Q: What does HSE06 hybrid DFT give for the (010) Au6Ag2Ge surface (space group Cmmm) (14.1 Å film)?
A: The vacuum work function is 4.86 eV.

Q: What does r2SCAN meta-GGA give for the (11-20) CoNi2Cu surface (space group R-3m) (6.2 Å film)?
A: The vacuum work function is 4.43 eV.

Q: What does DFT-LDA give for the (100) Mg2Ga2Al3 surface (space group C2/m) (9.5 Å film)?
A: The vacuum work function is 4.16 eV.

Q: What does DFT (PBEsol) give for the (100) MnFeCoNi surface (space group I-4m2) (3.5 Å film)?
A: The vacuum work function is 4.65 eV.

Q: What does r2SCAN meta-GGA give for the (10-10) surface of Fe2Rh3Cu (space group P-3m1) (3.6 Å film)?
A: The vacuum work function is 4.48 eV.

Q: What does DFT (PBEsol) give for the (001) rutile plumbic oxide surface (8.5 Å film)?
A: The vacuum work function is 6.52 eV.

Task: estimate the DFT (PBEsol) result for the (110) Y2RhPd surface (space group Fm-3m) (4.8 Å film) (remark: doubtful).
Answer: vacuum work function 3.17 eV

Task: estimate the DFT-LDA result for the (11-20) surface of Mo4C3 (space group R3m) (4.5 Å film).
Answer: vacuum work function 4.66 eV

Task: estimate the r2SCAN meta-GGA result for the (11-20) surface of Mo3MnAl2C2 (space group P3m1) (4.4 Å film) (remark: doubtful).
Answer: vacuum work function 3.97 eV

Q: What does DFT-LDA give for the (110) surface of RhNiZn2 (space group Fm-3m) (6.2 Å film)?
A: The vacuum work function is 5.06 eV.

Q: What does DFT (PBEsol) give for the (100) NiCu2Al surface (space group I-4m2) (5.4 Å film)?
A: The vacuum work function is 4.62 eV.

Q: What does r2SCAN meta-GGA give for a 2D sheet of MoVTe4 (space group Cm) (1 layer) (remark: doubtful)?
A: The vacuum work function is 4.93 eV.